First-principles data

crystal & case & method & remark & result \\
\hline
clean Ru(0001) & reaction Ru(EtCp)2 → C14H17Ru* + H* (by C-H scission; Ru(EtCp)2 = bis(ethylcyclopentadienyl)ruthenium) at a full inhibitor layer of p-toluidine (bound by toluidine → C7H8N* + ½ H2; 1.9 per nm²), slab cell with a surface area of 1.57 nm² & rev-vdW-DF2//r2SCAN+rVV10 & not checked against measurements & transition-state energy (relative to the separated reactants) 1.08 eV; activation barrier (from the adsorbed state) 1.83 eV; shift of the transition-state energy by the inhibitor (inhibited less uninhibited surface, each at its best site) 2.92 eV; reaction energy (from the separated reactants to the adsorbed products) 0.54 eV \\
0.50 ML O/W(110) in the (2×1) phase (3-fold hollow sites) & reaction [C4H9S]* + Ru(EtCp)2 → EtCp* + [C4H9S]Ru(EtCp) (Ru(EtCp)2 = bis(ethylcyclopentadienyl)ruthenium) at a full inhibitor layer of butanethiol (bound by BuSH → C4H9S* + ½ H2; 5.3 per nm²), less one molecule per cell,, slab cell with a surface area of 1.70 nm² & optB88-vdW//r2SCAN+rVV10 & not checked against measurements; a lower path may exist; from a constrained structure, not a true saddle; the reference layer relaxed to a lower form & transition-state energy (relative to the separated reactants) 3.93 eV; activation barrier (from the adsorbed state) 4.85 eV \\